DFT results

rhombohedral Cu4 Mg1 Ti3 (space group R-3m, #166) by EAM (force field) => Voigt–Reuss–Hill shear modulus 29.75 GPa, VRH-averaged elastic modulus E 81.72 GPa, c11 183.9 GPa, c12 86.09 GPa, c13 66.70 GPa, c33 166.8 GPa
orthorhombic Fe1 Rb2 Se2 (space group Ibam, #72) by PET-OMat-S (machine-learned potential) => Voigt–Reuss–Hill shear modulus 9.02 GPa, VRH-averaged elastic modulus E 23.22 GPa, Poisson's ratio νH in the Hill approximation 0.286, speed of sound (longitudinal, polycrystalline) 2.791 km s⁻¹, S-wave velocity of the polycrystalline material 1.527 km s⁻¹, Debye temperature from elastic constants 158.0 K
monoclinic Al1 In1 Se2 (space group Cm, #8) by DFT-r2SCAN => Voigt–Reuss–Hill shear modulus 13.77 GPa, VRH-averaged elastic modulus E 33.71 GPa, Poisson's ratio νH in the Hill approximation 0.225, speed of sound (longitudinal, polycrystalline) 2.934 km s⁻¹, S-wave velocity of the polycrystalline material 1.749 km s⁻¹
cubic titanium monoantimonide (space group P213, #198) by PET-OMat-S (machine-learned potential) => Voigt–Reuss–Hill shear modulus 53.75 GPa, VRH-averaged elastic modulus E 138.2 GPa, c11 197.3 GPa, c12 62.36 GPa, c44 46.15 GPa, Poisson's ratio νH in the Hill approximation 0.285
trigonal Ge1 O6 Pb1 S1 (space group P312, #149) by MACE-MPA-0 (machine-learned potential) => Voigt–Reuss–Hill shear modulus 55.71 GPa, VRH-averaged elastic modulus E 144.2 GPa, c11 256.5 GPa, c12 110.1 GPa, c13 49.89 GPa, c33 165.3 GPa
triclinic Ge1 S10 Si1 Tl4 (space group P1, #1) by PET-OMat-S (machine-learned potential) => Voigt–Reuss–Hill shear modulus 10.15 GPa, VRH-averaged elastic modulus E 25.04 GPa, Poisson's ratio νH in the Hill approximation 0.233, speed of sound (longitudinal, polycrystalline) 2.632 km s⁻¹, S-wave velocity of the polycrystalline material 1.553 km s⁻¹, Debye temperature from elastic constants 163.9 K
orthorhombic Al2 As1 B2 Sb3 (space group Fmm2, #42) by PET-OMat-S (machine-learned potential) => Voigt–Reuss–Hill shear modulus 40.20 GPa, VRH-averaged elastic modulus E 101.3 GPa, Poisson's ratio νH in the Hill approximation 0.261, theoretical Vickers hardness (Hv, empirical model) 6.070 GPa, speed of sound (longitudinal, polycrystalline) 5.122 km s⁻¹, S-wave velocity of the polycrystalline material 2.914 km s⁻¹
orthorhombic Br1 I1 N2 Ti2 (space group Pmm2, #25), using the Hf2N2BrI cell parameters by PET-OMAD-S+D3(BJ) (machine-learned potential) => Voigt–Reuss–Hill shear modulus 23.64 GPa, VRH-averaged elastic modulus E 53.68 GPa, Poisson's ratio νH in the Hill approximation 0.136
tetragonal Ba2 O1 Pb2 Sb2 (space group I4/mmm, #139) by SevenNet-l3i5 (machine-learned potential) => Voigt–Reuss–Hill shear modulus 12.47 GPa, VRH-averaged elastic modulus E 33.67 GPa, c11 63.65 GPa, c12 38.97 GPa, c13 22.14 GPa, c33 51.08 GPa
orthorhombic Ge1 O8 Sn3 (space group C222, #21) by SevenNet-l3i5+D3(BJ) (machine-learned potential) => Voigt–Reuss–Hill shear modulus 50.94 GPa, VRH-averaged elastic modulus E 136.8 GPa, Poisson's ratio νH in the Hill approximation 0.343, speed of sound (longitudinal, polycrystalline) 6.027 km s⁻¹, S-wave velocity of the polycrystalline material 2.946 km s⁻¹, Debye temperature from elastic constants 417.7 K
monoclinic Cd3 Hg1 S1 Se3 (space group Pm, #6) by PET-OMAD-S (machine-learned potential) => Voigt–Reuss–Hill shear modulus 14.34 GPa, VRH-averaged elastic modulus E 39.46 GPa, Poisson's ratio νH in the Hill approximation 0.376, speed of sound (longitudinal, polycrystalline) 3.432 km s⁻¹, S-wave velocity of the polycrystalline material 1.532 km s⁻¹, Debye temperature from elastic constants 170.7 K
tetragonal Ge2 Mo5 Ti1 (space group P-4m2, #115) by SevenNet-0 (machine-learned potential) => Voigt–Reuss–Hill shear modulus 75.93 GPa, VRH-averaged elastic modulus E 204.7 GPa, c11 385.8 GPa, c12 140.1 GPa, c13 147.4 GPa, c33 378.6 GPa
orthorhombic Hg1 Mg2 Se1 Te3 Zn1 (space group Pmm2, #25) by PET-OMat-S (machine-learned potential) => Voigt–Reuss–Hill shear modulus 13.60 GPa, VRH-averaged elastic modulus E 36.36 GPa, Poisson's ratio νH in the Hill approximation 0.337, speed of sound (longitudinal, polycrystalline) 3.316 km s⁻¹, S-wave velocity of the polycrystalline material 1.645 km s⁻¹, Debye temperature from elastic constants 173.0 K
Sc3In3Sb2Se4 (space group P-1) by PET-OMat-S (machine-learned potential) => Voigt–Reuss–Hill shear modulus 19.61 GPa, VRH-averaged elastic modulus E 50.67 GPa, Poisson's ratio νH in the Hill approximation 0.292, speed of sound (longitudinal, polycrystalline) 3.522 km s⁻¹, S-wave velocity of the polycrystalline material 1.909 km s⁻¹, Debye temperature from elastic constants 212.2 K
rhombohedral Al3 Ni1 Ti2 (space group R-3m, #166), using the Hf2NiAl3 cell parameters by MACE-MPA-0 (machine-learned potential) => Voigt–Reuss–Hill shear modulus 59.50 GPa, VRH-averaged elastic modulus E 139.3 GPa, c11 155.9 GPa, c12 30.20 GPa, c13 31.28 GPa, c33 137.5 GPa
Li4Cu3 (space group I4/mmm) by PET-OMat-S (machine-learned potential) => Voigt–Reuss–Hill shear modulus 15.76 GPa, VRH-averaged elastic modulus E 41.17 GPa, c11 57.72 GPa, c12 17.07 GPa, c13 29.73 GPa, c33 51.40 GPa
tetragonal Fe7 Pt9 (space group I4/mmm, #139) by SevenNet-0 (machine-learned potential) (remark: not the ground state) => Voigt–Reuss–Hill shear modulus 50.79 GPa, VRH-averaged elastic modulus E 140.3 GPa, c11 238.3 GPa, c12 158.1 GPa, c13 173.8 GPa, c33 294.4 GPa
SnBiTe3 (space group P21/m) by PET-MAD-S 1.6 (machine-learned potential) => Voigt–Reuss–Hill shear modulus 11.18 GPa, VRH-averaged elastic modulus E 29.30 GPa, Poisson's ratio νH in the Hill approximation 0.310, speed of sound (longitudinal, polycrystalline) 2.468 km s⁻¹, S-wave velocity of the polycrystalline material 1.294 km s⁻¹, Debye temperature from elastic constants 131.3 K
tetragonal Ag8 Ni1 (space group I4/mmm, #139) by DFT-PBEsol => Voigt–Reuss–Hill shear modulus 38.62 GPa, VRH-averaged elastic modulus E 105.2 GPa, c11 185.3 GPa, c12 77.91 GPa, c13 114.4 GPa, c33 152.1 GPa
CuSbSe (space group Pmn21) by MACE-MPA-0 (machine-learned potential) => Voigt–Reuss–Hill shear modulus 17.88 GPa, VRH-averaged elastic modulus E 48.72 GPa, Poisson's ratio νH in the Hill approximation 0.362, speed of sound (longitudinal, polycrystalline) 3.508 km s⁻¹, S-wave velocity of the polycrystalline material 1.630 km s⁻¹, Debye temperature from elastic constants 195.8 K
Ti3Si5C8 (space group P3m1) by PET-OMAD-S (machine-learned potential) => Voigt–Reuss–Hill shear modulus 93.33 GPa, VRH-averaged elastic modulus E 240.1 GPa, c11 356.0 GPa, c12 110.1 GPa, c13 94.31 GPa, c33 373.8 GPa
orthorhombic Ge1 Pb1 Pt10 (space group Pmmm, #47), using the Pt10SnPb cell parameters by PET-MAD-S 1.6 (machine-learned potential) => Voigt–Reuss–Hill shear modulus 32.08 GPa, VRH-averaged elastic modulus E 90.73 GPa, Poisson's ratio νH in the Hill approximation 0.414, speed of sound (longitudinal, polycrystalline) 3.398 km s⁻¹, S-wave velocity of the polycrystalline material 1.302 km s⁻¹, Debye temperature from elastic constants 173.3 K
Hg4Se2STe (space group I-42m) by Stillinger-Weber (force field) => Voigt–Reuss–Hill shear modulus 18.57 GPa, VRH-averaged elastic modulus E 49.85 GPa, c11 71.20 GPa, c12 43.26 GPa, c13 43.42 GPa, c33 70.96 GPa
Fe5CoNi4 (space group Cmmm) by EAM (force field) => Voigt–Reuss–Hill shear modulus 49.48 GPa, VRH-averaged elastic modulus E 132.7 GPa, Poisson's ratio νH in the Hill approximation 0.341, speed of sound (longitudinal, polycrystalline) 4.947 km s⁻¹, S-wave velocity of the polycrystalline material 2.429 km s⁻¹, Debye temperature from elastic constants 361.4 K
orthorhombic Ga2 Ge1 Mg1 N4 (space group Pmm2, #25), using the MgGa2SnN4 cell parameters by DFT-PBEsol => Voigt–Reuss–Hill shear modulus 83.52 GPa, VRH-averaged elastic modulus E 200.4 GPa, Poisson's ratio νH in the Hill approximation 0.200, speed of sound (longitudinal, polycrystalline) 6.810 km s⁻¹, S-wave velocity of the polycrystalline material 4.172 km s⁻¹
orthorhombic Hf1 Nb1 Si2 Ta1 W1 (space group Ama2, #40) by PET-MAD-S 1.6 (machine-learned potential) => Voigt–Reuss–Hill shear modulus 102.7 GPa, VRH-averaged elastic modulus E 258.9 GPa, Γ-point frequency of the computational cell's topmost phonon branch 402.6 cm^-1, E − E(Cm ordering) -0.729 meV/atom, Poisson's ratio νH in the Hill approximation 0.261, speed of sound (longitudinal, polycrystalline) 5.168 km s⁻¹
orthorhombic F4 Mn1 Zn1 (space group Pnc2, #30) by PET-OMat-S (machine-learned potential) (remark: not the ground state) => Voigt–Reuss–Hill shear modulus 26.59 GPa, VRH-averaged elastic modulus E 71.98 GPa, total energy with respect to the P-1 structure -1.35 meV/atom, Poisson's ratio νH in the Hill approximation 0.353, speed of sound (longitudinal, polycrystalline) 5.250 km s⁻¹, S-wave velocity of the polycrystalline material 2.500 km s⁻¹
orthorhombic Ga1 Ni1 Se2 (space group Amm2, #38) by MACE-MPA-0 (machine-learned potential) => Voigt–Reuss–Hill shear modulus 16.04 GPa, VRH-averaged elastic modulus E 44.35 GPa, Γ-point frequency of the computational cell's topmost phonon branch 264.5 cm^-1, E − E(I-42d ordering) 38.00 meV/atom, Poisson's ratio νH in the Hill approximation 0.382, speed of sound (longitudinal, polycrystalline) 3.883 km s⁻¹
tetragonal Ba2 Br1 Ga1 O3 (space group P4/nmm, #129) by DFT-PBEsol (remark: doubtful: the cell is unstable against strain in DFT) => Voigt–Reuss–Hill shear modulus 29.86 GPa, VRH-averaged elastic modulus E 73.02 GPa, c11 111.3 GPa, c12 69.37 GPa, c13 25.66 GPa, c33 33.25 GPa
Rb2MgHgF6 (space group Fm-3m) by DFT-r2SCAN => Voigt–Reuss–Hill shear modulus 27.06 GPa, VRH-averaged elastic modulus E 71.83 GPa, c11 115.0 GPa, c12 46.56 GPa, c44 23.10 GPa
gamma′-tetracobalt nitride by MACE-MPA-0 (machine-learned potential) => Voigt–Reuss–Hill shear modulus 106.9 GPa, VRH-averaged elastic modulus E 274.4 GPa, c11 376.4 GPa, c12 128.2 GPa, c44 96.80 GPa, Poisson's ratio νH in the Hill approximation 0.283
tetragonal Ga4 Pd3 Sr2 Zn1 (space group P-4m2, #115) by PET-OMat-S (machine-learned potential) => Voigt–Reuss–Hill shear modulus 14.07 GPa, VRH-averaged elastic modulus E 39.57 GPa, c11 102.0 GPa, c12 38.60 GPa, c13 66.62 GPa, c33 84.95 GPa